Calculated properties

Co3Ir2Si10 (#166)
functional: GGA-PBEsol
formation energy per atom: -0.6 eV per atom

VOF (R-3)
functional: GGA-PBEsol
remark: doubtful: it includes the strain energy of another functional's geometry
formation energy per atom: -2.4 eV per atom

Na6O2ClBr (P4/mmm)
functional: SevenNet-0 (machine-learned potential)
formation energy per atom: -1.5 eV per atom

CaTiB4C4 (#83)
functional: GGA-PBE
remark: doubtful: it includes the strain energy of another functional's geometry
formation energy per atom: -0.2 eV per atom

Li6S2HI (#5)
functional: LDA
remark: doubtful: it includes the strain energy of another functional's geometry
formation energy per atom: -1.1 eV per atom

YAsSe2Te2 (#187)
functional: PBE+D3(BJ)
formation energy per atom: -0.5 eV per atom

PbZnGeSe4 (I-4)
functional: PET-MAD-S 1.6+D3(BJ) (machine-learned potential)
formation energy per atom: -0.4 eV per atom

Sr2TiSnO6 (#12)
functional: RPBE
remark: doubtful: it includes the strain energy of another functional's geometry
formation energy per atom: -2.5 eV per atom

BAl3N4 (#6)
functional: GGA-PBEsol
formation energy per atom: -1.4 eV per atom

ScTaO4 (#14)
functional: SevenNet-l3i5 (machine-learned potential)
formation energy per atom: -3.2 eV per atom

ordered Sn0.3Ge0.1Si0.6 (#160)
functional: GGA-PBEsol
formation energy per atom: 0.1 eV per atom

Dy6Co2In (#71)
functional: GGA-PBE
formation energy per atom: -0.3 eV per atom